Si2C (space group Imm2), (100) surface, 6.5 Å film by non-SCC DFTB (tight binding) → surface energy 1.6 J/m²
Ta$_{3}$CN$_{2}$(010) (space group Amm2), thickness t = 18.4 Å by PBE → surface energy 3.0 J/m²
Ti$_{2}$HfCN$_{2}$ (space group C2) by PBE+D3(BJ)-ATM → DOS within ~0.4 eV of E$_{F}$ 0.350 states/eV per atom
NaCl-type hafnium(IV) carbide(110), thickness t = 11.3 Å by PBE (remark: doubtful) → total density of states (TDOS) at E$_{F}$ 0.313 states/eV per atom
ScAu3 (space group P63/mmc), (0001) surface, 7.2 Å film by LDA → WF 4.7 eV
ZnCdTe$_{2}$ (space group P$\bar{4}$m2) by PET-MAD-S 1.6 (machine-learned potential) → highest Γ-point phonon frequency of the simulation cell 172.5 cm⁻¹, alloy formation enthalpy from the F$\bar{4}$3m parent compounds CdTe and ZnTe 10.09 meV per atom
Sr$_{2}$TiRuO$_{6}$ (space group P4/mmm), neutral V$_\text{O}$ center (next to 2 Ti), 30 atoms per supercell by PBE → DOS within ~0.4 eV of E$_{F}$ 0.325 states/eV per atom
Mn2InB2 (space group Cmmm), (100) surface, 4.3 Å film by rev-vdW-DF2 (remark: doubtful: it includes the strain energy of another functional's geometry) → surface energy 2.9 J/m²
In$_{5}$GaN$_{6}$ (space group P31m), Sn$_\text{In}$ center (site 2 of 2), sublattice concentration 1/15 by MACE-MPA-0 (machine-learned potential) → substitution energy E$_{sub}$ 0.5 eV
SiC (space group I4/mmm), N substituting for C, under +2% of biaxial strain in the (001) plane, 1 in 16 by PBEsol → substitution energy E$_{sub}$ -2.0 eV
TiW$_{3}$(100) (space group C2/m), thickness t = 4.5 Å by PBEsol → surface energy 3.2 J/m²
rock-salt CdS (space group Fm-3m), (110) surface, 17.2 Å film by LDA → WF 5.1 eV [observed: CdS (P63mc): work function 4.7 eV]
AgCu$_{2}$Al (space group P3m1), neutral Cu$_\text{Al}$ center, 36 atoms per supercell by r²SCAN → DOS within ~0.4 eV of E$_{F}$ 0.308 states/eV per atom
WSnSe$_{4}$ (space group P$\bar{6}$m2), Sb$_\text{Se}$ center (next to 3 W), 25% Sb-doped by LDA+SOC (remark: doubtful: the average over energy may be far from the value at the Fermi level itself, and can even change the other way) → DOS within ~0.4 eV of E$_{F}$ 0.391 states/eV per atom
Ga$_{3}$PAsSb(11$\bar{2}$0) (space group P3m1), thickness t = 4.1 Å by MACE-MPA-0 (machine-learned potential) → surface energy 0.4 J/m²
CrTiHfN$_{3}$ (space group I4mm) by LDA → DOS within ~0.2 eV of E$_{F}$ 0.359 states/eV per atom, spin polarisation near the Fermi level -7.35 %, maximum site-projected spin moment 2.127 Bohr magnetons